Simulation summary

Q: What does DFT (LDA) give for Ta₂S₅ (space group Cmmm) (under an applied pressure of 1.5 GPa)?
A: The volume is 23 Å³/atom.

Q: What does DFT-PBEsol give for Fe₂OSe (space group R3̄m) (remark: not the ground state)?
A: The volume is 12 Å³/atom.